Calculations on orthorhombic PtRuMoTa (space group Pmmm, no. 47) with r2SCAN yield a λ_e-ph of 0.550 and an electron MFP at 300 K of 6.615 nm.
With r2SCAN, we obtain for monoclinic SnIn3Ba2 (space group Cm, no. 8) (at the lattice parameters of Sr2In3Sn) a λ_e-ph of 0.582 and an electron MFP at 300 K of 3.885 nm.
Calculations on HfTi2CuAu2Al3 (space group Amm2) with r2SCAN (remark: doubtful) yield a λ_e-ph of 0.302 and an electron MFP at 300 K of 3.901 nm.
With r2SCAN, we obtain for orthorhombic MoTaAsP (space group Imm2, no. 44) (at the lattice parameters of TaNbAsP) a λ_e-ph of 0.323 and an electron MFP at 300 K of 7.558 nm.
With r2SCAN, we obtain for orthorhombic Ti2MoHfN4 (space group Pmm2, no. 25) a λ_e-ph of 0.606 and an electron MFP at 300 K of 3.075 nm.
Calculations on Ti2TaGe (space group Fm-3m) (on the lattice of Ti2TaSn) with PBEsol yield a λ_e-ph of 0.528 and an electron MFP at 300 K of 2.650 nm.
Calculations on orthorhombic diniobium nitride (space group Pnnm, no. 58) with PBEsol yield a λ_e-ph of 0.458 and an electron MFP at 300 K of 5.953 nm.
With PBEsol, we obtain for MgAuPtAl (space group F-43m) (on the lattice of MgRhPtAl) a λ_e-ph of 0.408 and an electron MFP at 300 K of 19.57 nm.
Calculations on orthorhombic ZrHfSi2 (space group Amm2, no. 38) (at the lattice parameters of HfZrGa2) with PBEsol yield a λ_e-ph of 0.176 and an electron MFP at 300 K of 15.46 nm.
With r2SCAN, we obtain for orthorhombic SnAl3Ru4 (space group Pmmm, no. 47) a λ_e-ph of 0.365 and an electron MFP at 300 K of 8.397 nm.
Calculations on orthorhombic Ti2CN (space group Pnnm, no. 58) with PBEsol yield a λ_e-ph of 0.891 and an electron MFP at 300 K of 2.715 nm.
Calculations on orthorhombic TaTiSi4 (space group F222, no. 22) with r2SCAN yield a λ_e-ph of 0.217 and an electron MFP at 300 K of 19.74 nm.
Calculations on monoclinic GaY4PS2 (space group P2/m, no. 10) with r2SCAN yield a λ_e-ph of 0.169 and an electron MFP at 300 K of 13.94 nm.
Calculations on orthorhombic Al3NiRu2 (space group Cmmm, no. 65) with PBEsol yield a λ_e-ph of 0.116 and an electron MFP at 300 K of 29.65 nm.
Calculations on hexagonal AlHf5C2 (space group P-6m2, no. 187) with r2SCAN (remark: doubtful) yield a λ_e-ph of 0.762.
Calculations on orthorhombic ZnLaSi (space group Pmmm, no. 47) with r2SCAN yield a λ_e-ph of 0.819 and an electron MFP at 300 K of 2.771 nm.
Calculations on orthorhombic PtPdSi2 (space group Pmn2_1, no. 31) (at the lattice parameters of CoPtSi2) with PBEsol yield a λ_e-ph of 0.294 and an electron MFP at 300 K of 11.78 nm.
With r2SCAN, we obtain for orthorhombic ZnPtYLa (space group Amm2, no. 38) a λ_e-ph of 0.663 and an electron MFP at 300 K of 2.787 nm.
Calculations on PdIn (space group P213) with r2SCAN yield a λ_e-ph of 0.297 and an electron MFP at 300 K of 12.36 nm.
Calculations on cubic Rh2LiGe (space group Fm-3m, no. 225) with r2SCAN yield a λ_e-ph of 0.124 and an electron MFP at 300 K of 32.00 nm.
Calculations on orthorhombic VTa5 (space group Cmmm, no. 65) with r2SCAN yield a λ_e-ph of 1.138 and an electron MFP at 300 K of 2.398 nm.
Calculations on monoclinic zinc (space group C2/m, no. 12) with r2SCAN yield a λ_e-ph of 0.594 and an electron MFP at 300 K of 13.39 nm. Experiment gives Zn (hcp, P63/mmc) an electron–phonon coupling constant of 0.38.
With r2SCAN, we obtain for BaCaZnIn (space group F-43m) (remark: doubtful) a λ_e-ph of 1.142 and an electron MFP at 300 K of 2.797 nm.
Calculations on cubic YLaCd4 (space group F-43m, no. 216) (at the lattice parameters of Mg4LaY) with PBEsol yield a λ_e-ph of 0.729 and an electron MFP at 300 K of 2.849 nm.